Simulation summary

compound  space group  system  method  remark  result
gas-phase dissociative electron attachment e⁻ + ZrCl3(OPh) → ZrCl3⁻ + OPh  -  -  r²SCAN-D4//ωB97X-D3(BJ)  not checked against measurements; a ground state's spin is unsure  thermodynamic threshold energy at 0 K 2.81 eV
non-crystalline In–Ga–Zn oxide with [In]:[Ga]:[Zn] = 3:1:1  -  O atom (bonded to 1 In and 2 Ga; 3.14 Å from the defect) at interstitial H (charge -1; as H on metal; nearest metals In at 1.9 Å, In at 1.9 Å, Ga at 2.7 Å, Zn at 3.0 Å and Zn at 3.0 Å)  HSE06 on r²SCAN geometries  such values missed their lab check; a learned potential made the glass; usually not the lowest form at this charge; includes a lasting rearrangement of the glass  ¹⁷O quadrupole coupling constant (C_Q) 3.88 MHz
indium zinc oxide (amorphous, 1 In per 5 Zn)  -  nearest metal to an H on metal at an O vacancy holding one H (charge +1)  r²SCAN ΔSCF  not checked against measurements; a learned potential made the glass; some sites include a lasting rearrangement of the glass  1-standard-deviation spread of the Zn 2p XPS chemical shift over the 5 sites at which that atom is zinc 0.17 eV
amorphous SiO2 with 4.1 OH per nm²  -  Ga atom (in CH3Ga; bonded to C, and to 2 O of the surface) of the adsorbed product of the step O-H* + O-GaMe2* → (O)2GaMe* + CH4 (earlier: GaMe3 binds at O-H and loses Me as CH4), coverage 0.69 per nm²  r²SCAN ΔSCF on r²SCAN+rVV10 geometries  not checked against measurements; one small patch, and a learned potential made the glass; the surface is metastable, as it has a lower form; the product may have lower forms  Ga 2p3/2 core-level shift with respect to Ga bound to 3 C in gaseous Ga(CH3)3 1.10 eV; initial-state part of the Ga 2p3/2 shift (relative to Ga bonded to 3 C in gaseous GaMe3) 1.40 eV; final-state (screening) part of the Ga 2p3/2 shift (relative to Ga bonded to 3 C in gaseous GaMe3) -0.30 eV
RuCp2 adsorbed on bare anatase TiO2(101)  -  molecularly adsorbed at 0.86 per nm²  RPBE-D3//r²SCAN+rVV10  not checked against measurements  energy of adsorption, negative when adsorption is favorable -0.63 eV
amorphous In-Ga-Zn oxide (In:Ga:Zn = 4:2:3)  -  O atom (bonded to 2 Ga and 1 Zn; 2.87 Å from the defect) at an O vacancy holding one H (charge +1; as H on metal; the missing O was bonded to 2 In and 1 Ga; nearest metals Ga at 1.6 Å, In at 2.1 Å, In at 2.9 Å, In at 3.1 Å and Ga at 3.2 Å)  HSE06 on r²SCAN geometries  such values missed their lab check; a learned potential made the glass  ¹⁷O quadrupole coupling constant (C_Q) 4.78 MHz
reaction Al(CH3)2Cl* → Al(CH3)2* + Cl* on Al-terminated γ-TiAl(110) precovered with 8.8 Cl per nm²  -  in-plane cell area 1.37 nm²  r²SCAN+rVV10//rev-vdW-DF2  the same calculation in rev-vdW-DF2 missed its lab check on clean surfaces' barriers; the surface itself rearranges; the layer rearranges into a lower form than its reference; an adsorbed state may be short-lived; the barrier may be far too high, as the path may not begin at the reactant's lowest pose; counts from the reactant's rearranged layer; the search may have missed a lower arrangement of the layer; may include a further rebuilding of the surface; the layer is metastable; getting through the layer probably has a higher barrier; the slab's lower magnetic state isn't used  reaction barrier measured from the adsorbed reactant 0.98 eV
initially bare W(110), then modified (added Cl: 10.6 per nm²)  -  recoil ejection of Cl from the surface, kick along the outward normal to the Cl atom, which has 1 Cl-W bond to the surface and is outermost, 0.85 nm² cell at 0 K, one trajectory after a recoil of 3.765 eV  r²SCAN molecular dynamics  the fragment may still share charge with the slab where its flight was stopped  maximum restoring force on the Cl atom 1.66 eV/Å; upward displacement of the Cl atom at maximum force 0.49 Å; polar angle of the outgoing velocity as the Cl comes free 0 deg; kinetic energy of Cl parallel to the surface at the moment of escape 0.00 eV; substrate kinetic energy as the chlorine atom escapes from the surface 0.17 eV; Δr_max of the slab atoms as the ejected Cl comes clear 0.19 Å
Rh self-diffusion along the coincidence interface of Rh(111) with two sheets of graphene  -  13:16 surface unit cell match, twist angle 13.9°, graphene strain -1.6% and -1.6%  rev-vdW-DF2  the same calculation in r2SCAN missed its lab check; an idealized interface  rhodium vacancy migration barrier in the [1̄01] direction 1.40 eV; rhodium vacancy migration barrier in the [12̄1] direction 1.40 eV; Rh self-interstitial migration energy along [1̄01] 0.80 eV; Rh self-interstitial migration energy along [12̄1] 0.80 eV
CoSi₂  Fm3̄m  free-standing 0.61 nm thick (111) film, slab of 6 atomic layers cleaved to leave Si 0.77 Å above the underlying Co plane on each face, upper face carrying an ordered array of 8.2 O adatoms per nm²  r²SCAN  this method missed its lab check on elements' work functions  mean work function φ (upper and lower surfaces) 6.25 eV
indium zinc oxide (amorphous, 5 In per 1 Zn)  -  O atom (bonded to 3 In and 1 Zn at 2.11 to 2.26 Å), pristine, quenched model 2  HSE06 on r²SCAN geometries  such values missed their lab check; a learned potential made the glass  ¹⁷O quadrupole coupling constant (C_Q) -1.63 MHz
α-Al₂O₃  R3̄c  complex formed by fluorine incorporated on the oxygen sublattice and zinc incorporated on the aluminum sublattice, charge 0, atom: Al with 5 O at 1.84 to 1.95 Å and 1 F at 1.89 Å, 1.9 Å from the defect  PBEsol ΔSCF on r²SCAN geometries  such values missed their lab check, which had only other elements  Al 2p BE shift vs. pristine crystal 0.40 eV
ZnInGaO4  R3m  vacancy on Ga's site, ordered model, charge -3, no free-carrier scattering, 1e20 defects/cm³, averaged over directions  HSE06 (partly with r²SCAN force constants) + T-matrix and Boltzmann transport  the same calculation in r2SCAN missed its lab check on dopants that give free carriers; the defect's scattering is probably a little low; the real, disordered material conducts heat much less well; a lower structure may have been missed; this charge state may not be the stable one  thermal conductivity (lattice part, 200 K) 27.0 W/m-K; thermal conductivity (lattice part, 400 K) 13.5 W/m-K; thermal conductivity (lattice part, 600 K) 9.19 W/m-K
monoclinic HfO2  P21/c  Ru on Hf's site, charge -2, atom: Hf with 7 O at 1.97 to 2.28 Å, 3.9 Å from the defect  r²SCAN ΔSCF  such values missed their lab check, which had only other elements; the frozen core may make Hf's shifts 10 to 20% too large  Hf 4f BE shift vs. pristine crystal -0.81 eV; initial-state contribution to the Hf 4f core-level shift relative to the perfect crystal -0.59 eV; final-state term of the Hf 4f CLS (referenced to the defect-free bulk) -0.22 eV
β-Ga₂O₃  C2/m  copper incorporated on the gallium sublattice, ground-state configuration in each charge state  r²SCAN  the supercell may bias an open shell's anisotropy; not checked against measurements  gradient of formation energy against tensile biaxial strain, (001) plane, charge -1, p-type limit (E_F at VBM) -52 meV/%; strain coefficient of the formation energy for uniaxial stress along [100], tension positive, charge state q = -1, E_F = VBM 12 meV/%
reaction SiF* + H* → HF* + Si* on Si-terminated MnP-type RhSi(011) (axes b < a < c)  -  -  optB88-vdW//rev-vdW-DF2  not checked against measurements  ΔE_rxn (species adsorbed separately) 1.31 eV
2H-MoSe₂ (P63/mmc) containing 2.0×10²¹ cm⁻³ substitutional Ta_Mo defects (12.5% of Mo sites)  -  periodically doped bulk layered solid, neutral dopants, cell held at the pristine r2SCAN+rVV10 size and shape, no spin-orbit interaction  LAK on r²SCAN+rVV10 geometries  not checked against measurements  doping-induced shift of the lowest level of the split valence band edge (minority spin) -0.705 eV; spectral weight of the lowest-energy component of the split valence band maximum in the minority-spin channel 7 %; shift of the second-lowest minority-spin VBM-derived level upon doping 0.223 eV; spectral weight of the second-lowest minority-spin level derived from the valence-band edge 90 %
reaction Ru(C2H5)Cp(CO)2* + H* → RuCp(CO)2* + C2H6* on Ru(0001)  -  -  RPBE//rev-vdW-DF2  this method puts whole depositions too far uphill  ΔE_rxn (species adsorbed separately) -1.25 eV
gas-phase reaction Co(Me-amd)2 → CoH(Me-amd) + CH3NC(CH3)NCH2  -  Me-amd: N,N'-dimethylacetamidinate  ωB97M-V  a ground state's spin is unsure; a bond opens before this saddle, over an unknown barrier  imaginary frequency of the transition state (magnitude) 125 1/cm; C-H bond length in the transition state (breaking bond) 2.179 Å; Co-N bond length in the transition state (breaking bond) 3.173 Å; Co-H separation at the saddle point for the nascent bond 1.621 Å
Al₃Ti  I4/mmm  Clᵢ diffusion, at the energy maximum along the 3D migration pathway, 3 Al and 2 Ti around Cl, host Al pushed off regular sites  r²SCAN  -  q_Bader(Cl) -1.40 e; Cl Bader volume 18.2 Å3
single Ta adatom on suspended single-layer 1H-MoS₂ in which one vertical S pair is replaced by O  -  -  HSE06+rVV10 on r²SCAN+rVV10 geometries  the same calculation in r2SCAN+rVV10 missed its lab check; a lower state that displaces an atom of the sheet isn't counted  E_b at the lowest-energy site, relative to the free atom (positive = bound) 5.64 eV; ΔE_min (ref. adatom on pristine sheet) -2.71 eV
CH₃OH adsorbed on the ScSi (010) face terminated by scandium and silicon (c axis shortest, b axis longest)  -  -  rev-vdW-DF2  the program warned about an electronic state  nearest surface Sc distance from adsorbate O 2.25 Å; C–H bond distance in the adsorbate 1.10 Å; C–O bond distance in the adsorbate 1.44 Å; O–H bond distance in the adsorbate 0.99 Å
gaseous GaH2(OH2)⁻  -  singlet, in loosely held pieces, anion of: aquadihydridogallium  ωB97X-D3(BJ)  -  Ga partial atomic charge (Hirshfeld) -0.34 e
IrF₂Cl₂ → IrFCl₂ + F (gas phase)  -  -  CCSD(T)//ωB97X-D3(BJ)  not checked against measurements  BDE at 0 K 3.29 eV